{"formula": "Ta3N5", "sg": "Cmcm", "case": "interstitial Cl", "xc": "HSE", "closest chlorine–nitrogen distance, charge state +1 [angstrom]": 1.83, "closest chlorine–tantalum distance, charge state -1 [angstrom]": 2.48}